{"compound": "rock-salt PbSe", "space_group": "Fm-3m", "system": "Sb on Pb's site", "method": "r2SCAN+rVV10", "antimony Bader net charge at a total defect charge of +1 [e]": 1.02}
{"compound": "ordered In0.5Al0.5P", "space_group": "P-4m2", "system": "Sb at the P position", "method": "r2SCAN", "antimony Bader net charge at a total defect charge of +1 [e]": -1.04, "antimony Bader net charge at a total defect charge of 0 [e]": -1.23}